MS1 run on Ga7HgP4As4 (space group P1, #1), middle impurity pair (remark: doubtful: it includes the strain energy of another functional's geometry) finished: defect–defect interaction energy (negative if attractive) = -0.216 eV
r2SCAN+D3(BJ)+SOC run on SrMo6PS7 (space group P1), middle pair (remark: doubtful: it includes the strain energy of another functional's geometry) finished: defect–defect interaction energy (negative if attractive) = -0.711 eV
DFT-PBEsol run on Mg4Al2Ta2SeN7 (space group P1, #1), widely separated impurity pair finished: defect–defect interaction energy (negative if attractive) = -0.767 eV
DFT-r2SCAN run on Ir4SnP11 (space group P1, #1), middle impurity pair (remark: doubtful) finished: defect–defect interaction energy (negative if attractive) = -0.288 eV
DFT-r2SCAN run on Y25Sb5Se18Cl2 (space group P1, #1), middle impurity pair (remark: doubtful: the reference from which the result counts may be unsound) finished: defect–defect interaction energy (negative if attractive) = -0.073 eV
vdW-DF-cx run on HfIn7Bi8 (space group Imm2), middle pair (remark: doubtful: it includes the strain energy of another functional's geometry) finished: defect–defect interaction energy (negative if attractive) = -0.083 eV
MACE-MPA-0 (machine-learned potential) run on BaSr5TiO8 (space group Immm, #71), widely separated impurity pair finished: defect–defect interaction energy (negative if attractive) = -0.040 eV
DFT-HSE06 run on LaMo11Ir4 (space group P1, #1), middle impurity pair (remark: doubtful: it includes the strain energy of another functional's geometry) finished: defect–defect interaction energy (negative if attractive) = -1.730 eV
r2SCAN+rVV10 run on Co8Al7W (space group I4/mmm, #139), pair in the close arrangement (remark: doubtful: it includes the strain energy of another functional's geometry) finished: defect–defect interaction energy (negative if attractive) = -0.300 eV
DFT-r2SCAN run on Cd3Zn6Se3AsTe5 (space group Cm, #8), widely separated impurity pair (remark: doubtful: the reference from which the result counts may be unsound) finished: defect–defect interaction energy (negative if attractive) = 0.030 eV
rVV10 run on Ge3Bi12Si2Te19 (space group P31m), middle pair (remark: doubtful: the cell, or its vacuum, may be too small for this result) finished: defect–defect interaction energy (negative if attractive) = -0.515 eV
DFT-r2SCAN run on HfPb5O8 (space group P-4b2, #117), widely separated impurity pair finished: defect–defect interaction energy (negative if attractive) = -0.041 eV
DFT-PBEsol run on TiV13Co2 (space group Imma, #74), middle impurity pair (remark: doubtful: the cells may differ in a second way, such as a distortion that only some of them made, so their differences needn't come from the stated change) finished: defect–defect interaction energy (negative if attractive) = -0.057 eV
PET-OMat-S (machine-learned potential) run on Ir3Rh15Al16Ga2 (space group C2/m, #12), pair in the close arrangement finished: defect–defect interaction energy (negative if attractive) = 0.001 eV
DFT-PBEsol run on Mg7InCu2Ga2 (space group P1, #1), middle impurity pair (remark: doubtful) finished: defect–defect interaction energy (negative if attractive) = -0.012 eV
r2SCAN+D3(BJ)-ATM run on LuGaB2O5N (space group P1, #1), middle impurity pair (remark: doubtful: it includes the strain energy of another functional's geometry) finished: defect–defect interaction energy (negative if attractive) = 0.029 eV
DFT-HSE06 run on Mg7ReP4N12 (space group P1, #1), middle impurity pair (remark: doubtful: two programs disagree under PBEsol) finished: defect–defect interaction energy (negative if attractive) = -2.126 eV
r2SCAN+SOC run on Ir4ZnSn7 (space group Amm2), middle pair (remark: doubtful: it includes the strain energy of another functional's geometry) finished: defect–defect interaction energy (negative if attractive) = 0.013 eV
DFT-HSE06 run on Li5PbNb2O8 (space group P2, #3), widely separated impurity pair (remark: doubtful: it includes the strain energy of another functional's geometry) finished: defect–defect interaction energy (negative if attractive) = -0.482 eV
PET-OMAD-S (machine-learned potential) run on Mg11ScB4N12 (space group Cmmm, #65), middle impurity pair finished: defect–defect interaction energy (negative if attractive) = 0.536 eV
BEEF-vdW run on Ga2Al9InP6Sb6 (space group P1, #1), middle impurity pair (remark: doubtful: it includes the strain energy of another functional's geometry) finished: defect–defect interaction energy (negative if attractive) = 0.104 eV
r2SCAN+D3(BJ) run on Nb2Pt2S7Br (space group Cm, #8), widely separated impurity pair finished: defect–defect interaction energy (negative if attractive) = 0.993 eV
DFT-HSE06 run on Ta16Ru2C9 (space group C2/m, #12), middle impurity pair (remark: doubtful: it includes the strain energy of another functional's geometry) finished: defect–defect interaction energy (negative if attractive) = -0.180 eV
PET-OMat-S (machine-learned potential) run on Mg4FePt5Pd4 (space group Cc), far pair finished: defect–defect interaction energy (negative if attractive) = 0.135 eV